Computed values

H-covered Ru(0001) (1 ML, fcc sites), reaction aniline → C6H6N* + H* (by C-H scission), surface cell area 1.01 nm² / optB88-vdW//r2SCAN+rVV10 (remark: r2SCAN+rVV10 missed its lab check on barriers) / transition-state energy relative to the adsorbed state: 2.33 eV / transition-state energy relative to the separated reactants: 1.51 eV
β-Si3N4(0001) with a mixed termination of 6.0 OH nm⁻² and 6.0 NH nm⁻², etch step (*N)2(*NH)Si(OH) + HCl(g) → (*N)(*NH)SiCl(OH) + *NH (HCl breaking the Si-N back bond (to *N)), cell area 1.50 nm² / rev-vdW-DF2//r2SCAN+rVV10 (remark: r2SCAN+rVV10 missed its lab check on barriers; the surface is metastable, as it has a lower form) / ΔE‡ relative to the adsorbed reactants: 2.91 eV / transition-state energy relative to the separated reactants: 2.58 eV / reverse barrier from an intermediate: 2.38 eV
H-terminated Si(100)-(2×1), one H per dimer atom, etch step (*Si)2SiCl2 + HCl(g) → (*Si)SiCl3 + *SiH (HCl breaking the Si-Si back bond; once the site has reacted with 1 HCl), 1.18 nm² supercell / r2SCAN+rVV10 (remark: this method missed its lab check on barriers; a higher saddle may lie on the way; a lower path may exist; other bonds change too) / intrinsic barrier from the adsorbed state: 1.84 eV / transition-state energy relative to the separated reactants: 1.68 eV / reverse barrier from an intermediate: 1.40 eV
H-terminated Si0.5Ge0.5(100)-(2×1) with one H per dimer atom, etch step (*Ge)2Si(OH)2 + H2O(g) → (*Ge)Si(OH)3 + *GeH (H2O breaking the Si-Ge back bond; once the site has reacted with 1 H2O), site: Si, initial bonds: O 1.64 Å, O 1.65 Å, Ge 2.38 Å, Ge 2.39 Å, bond broken: 2.38 Å, cell area: 1.22 nm² / RPBE//r2SCAN+rVV10 (remark: r2SCAN+rVV10 missed its lab check on barriers; one random arrangement of the alloy) / ΔE‡ relative to the adsorbed reactants: 1.28 eV / transition-state energy relative to the separated reactants: 1.06 eV / energy barrier for the reverse reaction: 1.29 eV
clean TiSi2(001) with the C54 structure, reaction RuCpEt(CO)2 → Ru(C5H5)Et(CO)* + CO* (RuCpEt(CO)2 = dicarbonyl(cyclopentadienyl)(ethyl)ruthenium), surface cell area 1.57 nm² / optB88-vdW//r2SCAN+rVV10 (remark: r2SCAN+rVV10 missed its lab check on barriers; a higher saddle may lie on the way; includes a rearrangement of the surface; other bonds change too; the adsorbed molecule has a nearly broken bond; the slab has a lower form) / transition-state energy relative to the adsorbed state: 0.12 eV
hydroxylated α-Al2O3(0001), with 15.3 bridging OH per nm², reaction O-SiMe3* + ZnEt2 → O-ZnEt* + SiMe3Et (inhibitor's displacement; following O-H* + SiMe3(NMe2) → O-SiMe3* + HNMe2; the grafted Si is bonded to one O of the surface), 1.37 nm² cell / ωB97M-V//r2SCAN+rVV10 (remark: not checked against measurements; a lower path may exist) / forward reaction barrier from the adsorbed state: 3.83 eV / transition-state energy relative to the separated reactants: 2.97 eV / energy barrier of the reverse surface reaction, from adsorbed products: 3.58 eV / overall energy barrier including desorption (largest rise from any state to a later one): 3.83 eV
methylated amorphous SiO2 with 2.8 Si-CH3/nm² and 1.4 OH/nm² (model of SiOCH), reaction O-H* + MoCp2H2 → O-MoH(C5H5)2* + H2 (MoCp2H2 = bis(cyclopentadienyl)dihydridomolybdenum), surface cell area 1.45 nm² / ωB97M-V//r2SCAN+rVV10 (remark: r2SCAN+rVV10 missed its lab check on barriers; one patch of a glass that a learned potential made; the slab may have a lower form) / transition-state energy relative to the adsorbed state: 2.03 eV / transition-state energy relative to the separated reactants: 1.08 eV
otherwise H-covered 4H-SiC(000-1) with bilayer steps, reaction C3H8(g) → CH(CH3)2* + H* (dissociative adsorption) at two neighbouring atoms of a step's edge (bare Si and bare Si), 2.62 nm² cell / ωB97M-V//r2SCAN+rVV10 (remark: r2SCAN+rVV10 missed its lab check on barriers; a spin crossing wasn't calculated; a structure isn't fully relaxed) / forward reaction barrier from the adsorbed state: 0.80 eV / energetic span of the reaction path (largest rise from any state to a later one): 0.80 eV
hydroxylated monoclinic-phase HfO2 (-111), OH site density 2.3 per nm² terminal plus 2.3 per nm² bridging, reaction O-H* + (O)2Hf(C5H5)(NMe2)* → (O)3Hf(C5H5)* + HNMe2 (later ligand exchange; following O-H* + HfCp(NMe2)3 → O-Hf(C5H5)(NMe2)2* + HNMe2 and then O-H* + O-Hf(C5H5)(NMe2)2* → (O)2Hf(C5H5)(NMe2)* + HNMe2; the grafted Hf is bonded to three O of the surface), 1.31 nm² supercell / HSE06-D3(BJ)//r2SCAN+rVV10 (remark: r2SCAN+rVV10 missed its lab check on barriers) / reaction barrier: 1.43 eV / energy barrier of the reverse surface reaction, from adsorbed products: 1.28 eV / overall energy barrier including desorption (largest rise from any state to a later one): 1.50 eV
clean W(110), reaction C6H13S* → C6H12 + SH* at a full inhibitor layer of hexanethiol (bound by HexSH → C6H13S* + ½ H2; 6.1 per nm²), surface cell area 1.48 nm² / r2SCAN+rVV10 (remark: this method missed its lab check on layers' densities and losses; the reference surface relaxed to a lower form; the saddle may be that of another motion) / activation energy barrier: 1.80 eV
biaxially strained (−1.5%) clean Ge(001)-(2×1), reaction Ge2H6(g) → GeH3* + GeH3* (dissociative adsorption; the two halves go to facing atoms of two dimer rows) at whichever two nearby dimer atoms give the lowest path (bare Ge and bare Ge), 2.48 nm² supercell / RPBE//r2SCAN+rVV10 (remark: r2SCAN+rVV10 missed its lab check on barriers; a lower path may exist) / forward reaction barrier from the adsorbed state: 0.86 eV / transition-state energy relative to the separated reactants: 1.00 eV / activation energy for the back reaction: 1.56 eV / energetic span of the reaction path (largest rise from any state to a later one): 1.00 eV
GaN(0001), with OH on three in four of the top Ga atoms and H2O on the rest, reaction O-H* + SiMe3(NMe2) → O-SiMe3* + HNMe2 (first ligand exchange), 1.05 nm² cell / rev-vdW-DF2//r2SCAN+rVV10 (remark: r2SCAN+rVV10 missed its lab check on barriers; a lower path may exist; the polar slab has an unscreened field) / forward reaction barrier from the adsorbed state: 1.29 eV / transition-state energy relative to the separated reactants: 0.69 eV / energy barrier of the reverse surface reaction, from adsorbed products: 1.42 eV / overall energy barrier including desorption (largest rise from any state to a later one): 1.29 eV